Formula, Case, Functional, Remark, Mean length of the stretching bonds [Å]
clean Si(111)-2×2 with adatoms, "band of the Si-Si stretch of SiH2 bonded to Cl and Si (mixed with the motion of the slab's own bonds; one mode per cell) at the reacting site after the step SiH2Cl2(g) → SiH2Cl* + Cl* (at an adatom and the nearest rest atom (bare Si and bare Si)), 1.5 nm² cell", GGA-PBEsol, the product may have lower forms, 2.348
low-cristobalite SiO2(101) (single-silanol coverage: 4.9 nm⁻²), "band of the antisymmetric Hf-O stretch of OH bonded to Hf (one mode per cell) at the reacting site before the step Hf-O-H* + SiH3(NiPr2) → Hf-O-SiH3* + HNiPr2 (earlier: HfCl4 binds at O-H and loses Cl as HCl, then H2O replaces the grafted group's Cl with OH, releasing HCl (three times)), supercell cross-section 1.6 nm²", rev-vdW-DF2, -, 2.037